Simulation summary

[WC] CaSb2S3O [Cm, #8] (remark: doubtful: it includes the strain energy of another functional's geometry): formation energy = -1.00 eV per atom
[HSE06] Ga4NPAs2 [Pm, #6]: formation energy = -0.31 eV per atom
[HSE06] BaPtSe [P6_3/mmc, #194] (remark: doubtful: it includes the strain energy of another functional's geometry): formation energy = -1.36 eV per atom
[PET-MAD-S 1.6 (machine-learned potential)] CaZn3Au4 [P4/mmm, #123]: formation energy = -0.36 eV per atom
[r2SCAN] W2SnP [P4mm, #99]: formation energy = 0.10 eV per atom
[WC] Ge2Si [P3m1, #156]: formation energy = 0.02 eV per atom
[PET-OMAD-S (machine-learned potential)] Cu2CaSiS4 [I-42m, #121]: formation energy = -0.90 eV per atom
[vdW-DF2] W2Mo4RuAg [Pmmm, #47] (remark: doubtful: it includes the strain energy of another functional's geometry): formation energy = 0.37 eV per atom
[LDA] CsRbPtH2 [R3m, #160]: formation energy = -0.35 eV per atom
[r2SCAN] Pt3Ni2Cd [P4/mmm] (remark: doubtful): formation energy = -0.19 eV per atom
[PBEsol] ordered Ba0.25Sr0.75CuSb [C2/m, #12]: formation energy = -0.70 eV per atom
[r²SCAN+D3(BJ)] ordered MgSe0.5Te0.5 [P4/mmm, #123]: formation energy = -1.19 eV per atom
[LDA] NbV2Si6 [C222, #21] (remark: doubtful: it includes the strain energy of another functional's geometry): formation energy = -0.56 eV per atom
[HSE06] ZrRuSe [F-43m]: formation energy = -0.88 eV per atom
[SevenNet-0 (machine-learned potential)] Y3InS6 [R3, #146]: formation energy = -1.67 eV per atom
[MS2] SrLuAuSTe2 [Cmcm] (remark: doubtful: it includes the strain energy of another functional's geometry): formation energy = -1.29 eV per atom
[SCAN] Hf2TiAl [P4/mmm, #123]: formation energy = -0.26 eV per atom
[PET-OMAD-S (machine-learned potential)] LiScRhSb [F-43m, #216]: formation energy = -0.87 eV per atom
[MACE-MPA-0 (machine-learned potential)] BaSrAu4 [Immm]: formation energy = -0.73 eV per atom
[WC] Co4PtAl5 [P4/mmm, #123] (remark: doubtful: it includes the strain energy of another functional's geometry): formation energy = -0.68 eV per atom
[HSE06] ScHf4Ti [Amm2, #38]: formation energy = 0.01 eV per atom
[LDA] LaCuAl2Ga [I4mm, #107]: formation energy = -0.58 eV per atom
[PET-OMat-S (machine-learned potential)] Mg2ZnIn [Cmmm, #65]: formation energy = -0.05 eV per atom
[r2SCAN] Mg2NiAg [Fm-3m, #225]: formation energy = -0.10 eV per atom